[DFT (r2SCAN)] V_O defect in amorphous InGaZnO4 with a low density of 4.75 g/cm³, O–(2 In, 1 Ga) sites, mean value (remark: a learned potential made the glass; not checked against measurements): energy relative to the average O site, charge +2 = 0.09 eV